{"compound": "Cl/Ni(111) with 14.4 Cl atoms nm⁻² adsorbed on the originally clean surface", "system": "reaction HCl(g) → Cl(surface) + 1/2 H2(g), 0.62 nm² cell", "method": "RPBE//r2SCAN+rVV10", "remark": "r2SCAN+rVV10 missed its lab check; a rebuilt layer, which a real surface needn't reach; its electronic state is in doubt", "ΔEr averaged over coverage from 0 to this value [eV]": 0.05}
{"compound": "F/Mo(110) with 3.6 F atoms nm⁻² adsorbed on the originally clean surface", "system": "reaction HF(g) → F(surface) + 1/2 H2(g), 0.84 nm² cell", "method": "r2SCAN+rVV10", "remark": "this method missed its lab check", "ΔEr averaged over coverage from 0 to this value [eV]": -1.55}
{"compound": "hydroxylated α-Al2O3(0001) (15.3 μ-OH nm⁻²) after F-for-OH substitution at 5.1 nm⁻²", "system": "reaction OH(surface) + 1/2 F2(g) → F(surface) + 1/2 O2(g) + 1/2 H2(g), 1.37 nm² cell", "method": "RPBE//r2SCAN+rVV10", "remark": "not checked against measurements", "ΔEr averaged over coverage from 0 to this value [eV]": -1.13}
{"compound": "initially bare InP(110), after adsorbing 10.9 Cl per nm²", "system": "reaction Cl(g) → Cl(surface), 1.47 nm² cell", "method": "rev-vdW-DF2//r2SCAN+rVV10", "remark": "r2SCAN+rVV10 missed its lab check on metals; a rebuilt layer, which a real surface needn't reach", "ΔEr averaged over coverage from 0 to this value [eV]": -3.00}
{"compound": "initially unpassivated, dimerized germanium (100) in the buckled p(2×2) structure, after adsorbing 6.3 chlorine atoms per nm²", "system": "reaction Cl(g) → Cl(surface), 1.28 nm² cell", "method": "r2SCAN+rVV10", "remark": "this method missed its lab check on metals", "ΔEr averaged over coverage from 0 to this value [eV]": -3.55}
{"compound": "initially bare cubic TaN(100), after replacing 10.4 N per nm² by O", "system": "reaction N(surface) + 1/2 O2(g) → O(surface) + 1/2 N2(g), 0.77 nm² cell", "method": "r2SCAN+rVV10", "remark": "not checked against measurements; a rebuilt layer, which a real surface needn't reach; the starting surface has a lower form", "ΔEr averaged over coverage from 0 to this value [eV]": -2.72}
{"compound": "initially bare bixbyite In2O3(111), after replacing 10.1 O per nm² by S", "system": "reaction O(surface) + 1/2 S2(g) → S(surface) + 1/2 O2(g), 1.78 nm² cell", "method": "r2SCAN+rVV10", "remark": "not checked against measurements; a rebuilt layer, which a real surface needn't reach", "ΔEr averaged over coverage from 0 to this value [eV]": 1.08}
{"compound": "initially clean GaAs(110) after adsorption of 4.4 Cl atoms per nm²", "system": "reaction HCl(g) → Cl(surface) + 1/2 H2(g), 1.35 nm² cell", "method": "rev-vdW-DF2//r2SCAN+rVV10", "remark": "r2SCAN+rVV10 missed its lab check on metals; a rebuilt layer, which a real surface needn't reach", "ΔEr averaged over coverage from 0 to this value [eV]": -0.89}
{"compound": "α-quartz SiO2(0001) with 9.7 geminal silanols per nm², after adsorbing 0.7 HCl per nm²", "system": "reaction HCl(g) → HCl(surface, split or whole), 1.44 nm² cell", "method": "rev-vdW-DF2//r2SCAN+rVV10", "remark": "not checked against measurements", "ΔEr averaged over coverage from 0 to this value [eV]": -0.29}
{"compound": "initially bare wurtzite ZnO(10-10), after adsorbing 0.7 HF per nm²", "system": "reaction HF(g) → HF(surface, split or whole), 1.34 nm² cell", "method": "r2SCAN+rVV10", "remark": "not checked against measurements", "ΔEr averaged over coverage from 0 to this value [eV]": -1.54}
{"compound": "monolayer H-terminated Si(110) (one H per top Si atom) after adsorbing 0.8 HCl molecules per nm²", "system": "reaction HCl(g) → HCl(surface, split or whole), 1.25 nm² cell", "method": "RPBE//r2SCAN+rVV10", "remark": "r2SCAN+rVV10 missed its lab check on metals; a rebuilt layer, which a real surface needn't reach", "ΔEr averaged over coverage from 0 to this value [eV]": -0.01}
{"compound": "S/Al(110) with 2.2 S atoms nm⁻² adsorbed on the originally clean surface", "system": "reaction H2S(g) → S(surface) + H2(g), 0.90 nm² cell", "method": "rev-vdW-DF2//r2SCAN+rVV10", "remark": "r2SCAN+rVV10 missed its lab check", "ΔEr averaged over coverage from 0 to this value [eV]": -1.67}
{"compound": "initially bare α-MoO3(010), after replacing 5.4 O per nm² by 2 F each", "system": "reaction O(surface) + 2 HF(g) → 2 F(surface) + H2O(g), 1.29 nm² cell", "method": "RPA@PBEsol//r2SCAN+rVV10", "remark": "not checked against measurements; a rebuilt layer, which a real surface needn't reach; the slab may be too thin", "ΔEr averaged over coverage from 0 to this value [eV]": -0.10}
{"compound": "O/Rh(100) with 0.9 O atoms nm⁻² adsorbed on the originally clean surface", "system": "reaction O(g) → O(surface), 1.15 nm² cell", "method": "r2SCAN+rVV10", "remark": "this method missed its lab check; its electronic state is in doubt", "ΔEr averaged over coverage from 0 to this value [eV]": -5.16}
{"compound": "H/a-InGaZnO4 (6.9 atoms nm⁻² adsorbed on the clean surface)", "system": "reaction 1/2 H2(g) → H(surface), 1.16 nm² cell", "method": "RPBE//r2SCAN+rVV10", "remark": "not checked against measurements; a rebuilt layer, which a real surface needn't reach; one patch of a glass that a learned potential made", "ΔEr averaged over coverage from 0 to this value [eV]": -0.41, "mean reaction energy between 5.2 nm⁻² and this coverage [eV]": -0.41}
{"compound": "NH2/NH-bearing a-Si3N4 in a rearranged geometry after 2.6 NH2 → Cl substitutions per nm²", "system": "reaction NH2(surface) + 1/2 Cl2(g) → Cl(surface) + 1/2 N2(g) + H2(g), 1.16 nm² cell", "method": "HSE06//r2SCAN+rVV10", "remark": "not checked against measurements; its edge-sharing tetrahedra may be unusually reactive; one patch of a glass that a learned potential made", "ΔEr averaged over coverage from 0 to this value [eV]": -0.29}